Calculated properties

compound	system	theory	remark	result
adsorbate-free Si(001)-(2×1)	reaction SiH2Cl2(g) → SiH2Cl* + Cl* (dissociative adsorption; the two halves go to the two atoms of one dimer) at whichever two nearby dimer atoms give the lowest path (bare Si and bare Si), 2.36 nm² supercell	rev-vdW-DF2//r2SCAN+rVV10	r2SCAN+rVV10 missed its lab check on barriers	activation barrier from the adsorbed state 0.10 eV; saddle-point energy relative to the separated reactants -0.34 eV; reverse barrier 1.82 eV; overall energy barrier (largest rise from any state to a later one) 0.10 eV
clean InP(110) surface	reaction Zn(CH3)2(g) → ZnCH3* + CH3* (dissociative adsorption; ZnCH3 goes to the P atom and CH3 to the In atom) at two bonded surface atoms (bare In and bare P), 1.47 nm² supercell	r2SCAN+rVV10	this method missed its lab check on barriers	activation barrier from the adsorbed state 0.42 eV; saddle-point energy relative to the separated reactants -0.57 eV; reverse barrier 0.76 eV; overall energy barrier (largest rise from any state to a later one) 0.42 eV
amorphous SiO2 surface with 4.1 OH groups per square nanometer	reaction O-H* + SiH2(NHtBu)2 → O-SiH(NHtBu)2* + H2 (first ligand exchange), cell area 1.45 nm²	r2SCAN+rVV10	this method missed its lab check on barriers; one patch of a glass that a learned potential made	Ea (from the adsorbed state) 1.74 eV; relative energy of the TS (separated reactants = 0) 0.42 eV; Ea,rev (from adsorbed products) 2.46 eV; overall kinetic barrier (largest E_later − E_earlier over all pairs of states, counting desorption) 1.74 eV
a-HfO2 (6.7 OH/nm²) after dissociative adsorption of MoOCl4 into MoOCl3* and Cl*	reaction MoOCl3* + H2 → MoHOCl2* + HCl, surface cell area 1.19 nm²	r2SCAN+rVV10	not checked against measurements; a lower path may exist; one patch of a glass that a learned potential made; the precursor's own reaction is doubtful; the reference surface relaxed to a lower form	Ea from the adsorbed state 1.21 eV; ETS − E(separated reactants) 1.18 eV
amorphous SiOCN with 11% H (modelled as Si40O40N18C10H14)	reaction Si-C + NH3 → Si-NH2 + H-C of one molecule with one Si-C bond, at one 1.84 Å bond picked as typical, with the attacked Si bonded to 1 O and 3 C, and the leaving C to 2 H and 2 Si at angles of 105°, 109° and 114° to the bond	r2SCAN on r2SCAN+rVV10 geometries	barely checked against measurements; the glass is a bond-switching model; other bonds change too; probably about 0.2 eV too low, to judge by coupled cluster on molecules; includes the molecule's move from another atom, where it may react more easily	activation energy Ea from the lowest-energy pre-reaction state at the bond 3.21 eV
clean Mo(110) surface	reaction HfCp(NMe2)3 → Hf(C5H5)(NMe2)2* + NMe2* (HfCp(NMe2)3 = (cyclopentadienyl)tris(dimethylamido)hafnium), surface cell area 1.12 nm²	r2SCAN+rVV10	this method missed its lab check on barriers; crowded by its periodic images	Ea from the adsorbed state 0.53 eV; ETS − E(separated reactants) -2.79 eV
TiN(100) clean surface	reaction SiMe3Cl → SiMe3* + Cl* (dissociative adsorption), 1.16 nm² supercell	rev-vdW-DF2//r2SCAN+rVV10	r2SCAN+rVV10 missed its lab check on barriers; its electronic state is in doubt	activation barrier from the adsorbed state 0.90 eV; saddle-point energy relative to the separated reactants 0.33 eV; reverse barrier 0.98 eV; overall energy barrier (largest rise from any state to a later one) 0.90 eV
glassy HfAl2O5	reaction Hf-O + H2O → Hf-OH + H-O of one molecule with one Hf-O bond, single 2.07 Å bond chosen for low ETS, 7 O around the attacked Hf, 2 Al and 1 Hf around the leaving O, whose other bonds make 103° and 104° with this one	r2SCAN+rVV10	barely checked against measurements; a learned potential made the glass; other bonds change too; probably about 0.2 eV too low, to judge by coupled cluster on molecules; the search is unsure in glasses with a metal; the attacked bond doesn't fully break	activation energy Ea from the lowest-energy pre-reaction state at the bond 0.42 eV
Si(001)-(2×1):H	reaction SiHSiH3(g) + H* → SiH2(SiH3)* (insertion in a surface bond) at a surface Ge atom next to Si, 2.36 nm² supercell	r2SCAN+rVV10	not checked against measurements; no saddle was found	Ea (relative to the path's starting point) 0.00 eV
a-Si3N4 surface bearing 4.3 NH2 groups and 4.3 NH groups per nm²	reaction N-H* + Hf(OiPr)4 → N-Hf(OiPr)3* + iPrOH (Hf(OiPr)4 = tetraisopropoxohafnium) at a full inhibitor layer of acetic acid (bound by AcOH + NH2* → C2H3O2* + NH3; 4.3 per nm²), less one molecule per cell,, surface cell area 1.16 nm²	optB88-vdW//r2SCAN+rVV10	not checked against measurements; crowded by its periodic images; its edge-sharing tetrahedra may be unusually reactive; one patch of a glass that a learned potential made; the slab has a lower form	Ea from the adsorbed state 1.13 eV
hydroxylated m-ZrO2(-111), bridging OH coverage 4.5 nm⁻²	reaction C4H12NOSi* + H2 → C4H13NOSi + H* at a full inhibitor layer of bis(dimethylamino)dimethylsilane (bound by SiMe2(NMe2)2 + H* → SiC4H12N* + C2H7N; 2.3 per nm²), surface cell area 1.33 nm²	HSE06-D3(BJ)//r2SCAN+rVV10	r2SCAN+rVV10 missed its lab check on layers' densities and losses; a higher saddle may lie on the way	Ea from the adsorbed state 1.78 eV; ETS − E(separated reactants) 1.65 eV
clean Ru(0001) surface	reaction [C2H3O2]* + TiCl4 → Cl* + [C2H3O2]TiCl3* at a full inhibitor layer of acetic acid (bound by AcOH → C2H3O2* + ½ H2; 7.6 per nm²), surface cell area 1.57 nm²	optB88-vdW//r2SCAN+rVV10	not checked against measurements; the adsorbed precursor is ionized, so this holds only at about one per cell	Ea from the adsorbed state 2.00 eV
OH-terminated amorphous Al2O3 (7.2 OH nm⁻²)	reaction O-[C4H12NSi]* + Hf(NMe2)4 → O-Hf(NMe2)3* + [C4H12NSi]NMe2 (Hf(NMe2)4 = tetrakis(dimethylamido)hafnium) at a full inhibitor layer of bis(dimethylamino)dimethylsilane (bound by SiMe2(NMe2)2 + H* → SiC4H12N* + C2H7N; 1.8 per nm²), less one molecule per cell,, surface cell area 1.11 nm²	optB88-vdW//r2SCAN+rVV10	not checked against measurements; crowded by its periodic images; from a constrained structure, not a true saddle; one patch of a glass that a learned potential made; the slab has a lower form	Ea from the adsorbed state 1.68 eV
bare Cu(111)	reaction C4H9S* → C4H8 + SH* at a full inhibitor layer of butanethiol (bound by BuSH → C4H9S* + ½ H2; 6.1 per nm²), 1.48 nm² cell	r2SCAN+rVV10	this method missed its lab check on layers' densities and losses; a higher saddle may lie on the way; its electronic state is in doubt	activation barrier 2.07 eV
amorphous InGaZnO4 with a surface OH concentration of 6.9 per nm²	reaction O-H* + HfCl4 → O-HfCl3* + HCl (first ligand exchange), 1.16 nm² supercell	HSE06-D3(BJ)//r2SCAN+rVV10	r2SCAN+rVV10 missed its lab check on barriers; a more strongly bound state lies off this path; one patch of a glass that a learned potential made	activation barrier from the adsorbed state 1.12 eV; overall kinetic barrier for reaction and desorption (largest cumulative climb between any state and a later one) 1.34 eV
clean GaN(0001)-2×2 with Ga adatoms	reaction H2O(g) → OH* + H* (dissociative adsorption; OH goes to the Ga rest atom and H to the Ga adatom) at an adatom and the nearest rest atom (bare Ga and bare Ga), 1.05 nm² cell	RPBE//r2SCAN+rVV10	r2SCAN+rVV10 missed its lab check on barriers	activation barrier from the adsorbed state 0.64 eV; saddle-point energy relative to the separated reactants -0.02 eV; reverse barrier 0.97 eV